Na5Ce3Te8 (R-3m) was studied in r2SCAN+rVV10, where its mean Bader basin volume (Na) equals 10.1 Å³, its mean Bader basin volume (Ce) equals 21.7 Å³ and its mean Bader basin volume (Te) equals 50.1 Å³.
orthorhombic HfZr2N (Cmc21) was studied in DFT (r2SCAN), where its mean Bader basin volume (Hf) equals 20.9 Å³, its mean Bader basin volume (Zr) equals 19.1 Å³ and its mean Bader basin volume (N) equals 12.1 Å³.
ZrTiMo14 (Cmmm) was studied in DFT (r2SCAN), where its mean Bader basin volume (Zr) equals 13.2 Å³, its mean Bader basin volume (Ti) equals 10.2 Å³ and its mean Bader basin volume (Mo) equals 16.5 Å³.
orthorhombic Ca3BiSb (Pmmn) was studied in r2SCAN+rVV10, where its mean Bader basin volume (Ca) equals 16.5 Å³, its mean Bader basin volume (Bi) equals 62.5 Å³ and its mean Bader basin volume (Sb) equals 54.8 Å³.
Within DFT (r2SCAN), rhombohedral Sr3Ni2Ir7 (R-3m) is found to have a mean Bader basin volume (Sr) of 15.9 Å³, a mean Bader basin volume (Ni) of 11.6 Å³ and a mean Bader basin volume (Ir) of 20.1 Å³.
orthorhombic ordered SrIn0.75Ga0.25 (Pmm2) was studied in DFT (r2SCAN), where its mean Bader basin volume (Sr) equals 23.4 Å³, its mean Bader basin volume (In) equals 46.2 Å³ and its mean Bader basin volume (Ga) equals 42.0 Å³.
Within r2SCAN+rVV10, monoclinic LiLa2Te4 (P21/m) is found to have a mean Bader basin volume (Li) of 3.5 Å³, a mean Bader basin volume (La) of 23.4 Å³ and a mean Bader basin volume (Te) of 41.2 Å³.
trigonal CsCdInCl6 (P312) was studied in r2SCAN+rVV10, where its mean Bader basin volume (Cs) equals 38.9 Å³, its mean Bader basin volume (Cd) equals 15.8 Å³, its mean Bader basin volume (In) equals 13.6 Å³ and its mean Bader basin volume (Cl) equals 32.6 Å³.
orthorhombic ZrRuSi (Pnma) was studied in DFT (r2SCAN), where its mean Bader basin volume (Zr) equals 13.6 Å³, its mean Bader basin volume (Ru) equals 19.6 Å³ and its mean Bader basin volume (Si) equals 15.2 Å³.
Within DFT (r2SCAN), monoclinic Y4CuPSe2 (P2/m) is found to have a mean Bader basin volume (Y) of 16.1 Å³, a mean Bader basin volume (Cu) of 29.6 Å³, a mean Bader basin volume (P) of 31.0 Å³ and a mean Bader basin volume (Se) of 31.7 Å³.
Within DFT (r2SCAN), monoclinic Pb2Mg(BO3)2 (C2/m) is found to have a mean Bader basin volume (Pb) of 19.8 Å³, a mean Bader basin volume (Mg) of 4.6 Å³, a mean Bader basin volume (B) of 1.5 Å³ and a mean Bader basin volume (O) of 13.8 Å³.
Within DFT (r2SCAN), hexagonal Ba5InGa5 (P-6m2) is found to have a mean Bader basin volume (Ba) of 32.0 Å³, a mean Bader basin volume (In) of 61.9 Å³ and a mean Bader basin volume (Ga) of 26.8 Å³.